{"compound": "tetragonal AgZnAsO4", "space_group": "I-4", "system": "(100)-oriented surface, thickness t = 5.0 Å", "method": "MACE-MPA-0+D3(BJ) (machine-learned potential)", "surface energy per unit area [J/m2]": 0.6}